{"compound": "underdense amorphous InGaZnO4 of density 5.24 g/cm³", "system": "O atom (bonded to 2 In, 1 Ga and 1 Zn at 1.84 to 2.40 Å), defect-free quenched configuration #2", "method": "r2SCAN with semicore states", "remark": "such values missed their lab check; a learned potential made the glass", "C_Q(¹⁷O) [MHz]": -3.25}
{"compound": "amorphous In-Zn-O with In:Zn = 1:1", "system": "O atom (neighbours Zn at 1.94 Å (which has 3 O), Zn at 2.03 Å (4 O), Zn at 2.04 Å (4 O), In at 2.10 Å (5 O); 1.7 Å from the defect) at an O vacancy (charge +2; the missing O was bonded to 1 In and 3 Zn; nearest metals Zn at 2.0 Å, Zn at 2.2 Å, Zn at 2.5 Å, In at 2.6 Å and Zn at 3.4 Å)", "method": "r²SCAN", "remark": "such values missed their lab check; a learned potential made the glass", "C_Q(¹⁷O) [MHz]": -2.21, "EFG asymmetry parameter η": 0.66}
{"compound": "amorphous In-Ga-Zn oxide (In:Ga:Zn = 5:1:6)", "system": "O atom (bonded to 3 In and 1 Zn; 3.19 Å from the defect) at an O vacancy holding two H (charge 0; as two H on metals; the missing O was bonded to 1 In, 1 Ga and 1 Zn; nearest metals Zn at 1.9 Å, Ga at 1.9 Å, In at 2.3 Å, Zn at 3.4 Å and Zn at 3.5 Å)", "method": "HSE06 on r2SCAN geometries", "remark": "such values missed their lab check; a learned potential made the glass", "C_Q(¹⁷O) [MHz]": 2.31}
{"compound": "amorphous 3:1:1 indium-gallium-zinc oxide", "system": "O atom (bonded to 1 In and 3 Zn at 1.96 to 2.14 Å), defect-free quenched configuration #4", "method": "r2SCAN with semicore states", "remark": "such values missed their lab check; a learned potential made the glass", "C_Q(¹⁷O) [MHz]": 3.45}
{"compound": "amorphous 2:1:2 indium-gallium-zinc oxide", "system": "O atom (bonded to 1 In, 1 Ga and 1 Zn; 2.81 Å from the defect) at an O vacancy (charge +2; the missing O was bonded to 2 In, 1 Ga and 1 Zn; nearest metals Zn at 2.0 Å, Ga at 2.4 Å, In at 2.4 Å, In at 2.4 Å and Zn at 3.2 Å)", "method": "r²SCAN", "remark": "such values missed their lab check; a learned potential made the glass; includes a lasting rearrangement of the glass", "C_Q(¹⁷O) [MHz]": 3.63, "EFG asymmetry parameter η": 0.24}
{"compound": "amorphous In-Zn oxide (In:Zn = 1:3)", "system": "O atom (bonded to 4 Zn; to 1 In and 4 Zn without the defect; 2.71 Å from the defect) at interstitial H (charge -1; as H on metal; nearest metals Zn at 1.7 Å, Zn at 1.8 Å, In at 2.7 Å, Zn at 2.7 Å and Zn at 2.9 Å)", "method": "r²SCAN", "remark": "such values missed their lab check; a learned potential made the glass; usually not the lowest form at this charge", "C_Q(¹⁷O) [MHz]": 3.74, "EFG asymmetry parameter η": 0.58}
{"compound": "amorphous Ga2O3", "system": "O atom (bonded to 4 Ga at 1.97 to 2.24 Å), defect-free, quenched sample 2", "method": "LAK on r2SCAN geometries", "remark": "such values missed their lab check; a learned potential made the glass", "C_Q(¹⁷O) [MHz]": 2.78}
{"compound": "amorphous In-Ga-Zn oxide (In:Ga:Zn = 5:1:3)", "system": "O atom (bonded to 3 In and 1 Zn at 2.12 to 2.20 Å), defect-free, quenched sample 1", "method": "HSE06 on r2SCAN geometries", "remark": "such values missed their lab check; a learned potential made the glass", "C_Q(¹⁷O) [MHz]": 3.03}